[r2SCAN] Fe₁₇La₂ (#166), +2% equibiaxial strain in (0001): near-Fermi-level density of states (DOS, window half-width ≈ 0.4 eV) = 0.700 states/eV per atom, electron spin polarization in an energy window around EF = -57.25 %, maximum spin magnetic moment on a single atom = 2.740 μB
[PBEsol] Co₂Cu₃Ni₆Ru₄ (#12), under uniaxial strain of -0.75% in the [010] direction: near-Fermi-level density of states (DOS, window half-width ≈ 0.4 eV) = 1.199 states/eV per atom, electron spin polarization in an energy window around EF = -13.01 %, maximum spin magnetic moment on a single atom = 0.969 μB, E_strained − E_unstrained = 0.588 meV/atom, stress along the uniaxial loading direction (positive for tension) = -2.255 GPa
[r2SCAN] Ca4Co3Ir3Pb2 (R-3m), +2% biaxial strain in the (0001) plane: near-Fermi-level density of states (DOS, window half-width ≈ 0.4 eV) = 0.683 states/eV per atom, electron spin polarization in an energy window around EF = -22.30 %, maximum spin magnetic moment on a single atom = 1.867 μB, E_strained − E_unstrained = 8.203 meV/atom, mean biaxial stress (tension positive) = 3.297 GPa
[LDA] CuF₆Pb (#143): near-Fermi-level density of states (DOS, window half-width ≈ 0.4 eV) = 0.466 states/eV per atom, maximum spin magnetic moment on a single atom = 0.003 μB
[PBEsol] Ba₂BiCa₂Cu₄Sb₃ (#8): near-Fermi-level density of states (DOS, window half-width ≈ 0.4 eV) = 0.177 states/eV per atom
[r2SCAN] CrN₂W (#160), parallel magnetic moments: near-Fermi-level density of states (DOS, window half-width ≈ 0.4 eV) = 0.397 states/eV per atom, electron spin polarization in an energy window around EF = -25.29 %, maximum spin magnetic moment on a single atom = 2.424 μB
[HSE06] Ba₆Bi₃N₂ (#139), uniaxial ε_[110] = +2%, ε⊥ = 0 (remark: doubtful: it relaxed to a cell whose proportions differ from the given one's by over 8%): near-Fermi-level density of states (DOS, window half-width ≈ 0.4 eV) = 0.583 states/eV per atom, E_strained − E_unstrained = 2.283 meV/atom, stress along the uniaxial loading direction (positive for tension) = 0.994 GPa
[r2SCAN] C₅NNb₆ (#162), ε_biax = -1.5% in the (0001) plane, all other strains zero: near-Fermi-level density of states (DOS, window half-width ≈ 0.4 eV) = 0.404 states/eV per atom, E_strained − E_unstrained = 12.57 meV/atom, mean biaxial stress (tension positive) = -11.91 GPa